Simulation summary

DFT (r2SCAN) predicts that tetragonal HfPdPt (I4mm) has a ρλ product along the least favorable axis of 14.6 ×10⁻¹⁶ Ω m².
DFT (r2SCAN) gives orthorhombic ZrPt₂ (Pnma) a ρλ product along the least favorable axis of 43.5 ×10⁻¹⁶ Ω m².
DFT (r2SCAN) gives monoclinic HfTi₂Ni₂Pd₂As₄ (Pm) a ρλ product along the least favorable axis of 260 ×10⁻¹⁶ Ω m².
DFT (r2SCAN) gives orthorhombic Sr₆InGa₂ (Immm) a ρλ product along the least favorable axis of 56.9 ×10⁻¹⁶ Ω m² and a spin polarization P of the electric current of -25 %.
DFT (r2SCAN) gives orthorhombic TaNb₅ (Cmmm) a ρλ product along the least favorable axis of 5.19 ×10⁻¹⁶ Ω m².
DFT (r2SCAN) gives orthorhombic YMg₂Zn (Cmcm) a ρλ product along the least favorable axis of 30.7 ×10⁻¹⁶ Ω m².
DFT (r2SCAN) gives trigonal ordered Hf₀.₇₅Ti₀.₂₅Cr₂ (P3m1) a ρλ product along the least favorable axis of 21.7 ×10⁻¹⁶ Ω m².
DFT (r2SCAN) predicts that AgInSn (Cm) has a ρλ product along the least favorable axis of 26.9 ×10⁻¹⁶ Ω m².
DFT (r2SCAN) gives tetragonal Mg₄Ir (I4/m) a ρλ product along the least favorable axis of 15.9 ×10⁻¹⁶ Ω m².
DFT (r2SCAN) gives orthorhombic Mg₁₁Ni₄In₉ (Cmmm) a ρλ product along the least favorable axis of 13.9 ×10⁻¹⁶ Ω m².
DFT (r2SCAN) gives tetragonal YPdBC (P4/nmm) a ρλ product along the least favorable axis of 22.2 ×10⁻¹⁶ Ω m².
DFT (r2SCAN) gives tetragonal Cs₂Mg₅Sn₃ (I4/mmm) a ρλ product along the least favorable axis of 411 ×10⁻¹⁶ Ω m².
DFT (r2SCAN) predicts that hexagonal TiRhIr (P6₃/mmc) has a ρλ product along the least favorable axis of 18.5 ×10⁻¹⁶ Ω m².
DFT (r2SCAN) gives monoclinic Sr₂PdPt (P2₁/m) a ρλ product along the least favorable axis of 116 ×10⁻¹⁶ Ω m².
DFT (r2SCAN) gives rhombohedral La₄ZnAl₂ (R3̄m) a ρλ product along the least favorable axis of 25.5 ×10⁻¹⁶ Ω m².
DFT (r2SCAN) gives Pt4CuAl3 (I4/mmm) a ρλ product along the least favorable axis of 20.3 ×10⁻¹⁶ Ω m².